DFT results

formula & space group & method & mean atomic volume [Å3/atom] \\
\hline
Y5RuAg4 & P4/mmm, #123 & MACE-MPA-0 (machine-learned potential) & 23.4 \\